{"formula": "rhodium silicide", "sg": "Pnma, no. 62", "case": "He interstitial migration, He replacing Si by kick-out, maximum-energy transition state for migration along [010], coordination of He: 4 Si + 5 Rh, host Si shifted off lattice sites", "xc": "r2SCAN", "Bader charge on He [e]": -0.12, "Bader atomic volume of helium [Å3]": 4.1}